First-principles data

[PET-OMat-S (machine-learned potential)] Pb₈S₅Se₃ (C2/m), 46% unlike-species pairs, C2/m ordering (remark: without LO-TO splitting): highest zone-center phonon = 206 cm⁻¹
[PBEsol] Zn₅SeTe₄ (I4̄) (remark: without LO-TO splitting): highest zone-center phonon = 206 cm⁻¹